Calculated properties

* SnPbZrTiO6 [R3m]: r2SCAN+rVV10 conduction-band effective mass 1.84 m0